Simulation summary

hexagonal perovskite BaLa4Ti4O15 was studied in DFT (r2SCAN), where its shear elastic modulus equals 83 GPa and its Young's modulus equals 213 GPa.
Within r2SCAN+U, Mg4NiO5 [P63/mmc] is found to have a shear elastic modulus of 125 GPa and a Young's modulus of 303 GPa.
Nb5MoB12 [R-3m] was studied in DFT (r2SCAN), where its mean atomic volume equals 9 A^3/atom.
Within DFT (r2SCAN), Ca3CdO4 [I4/mmm] is found to have an εs of 15.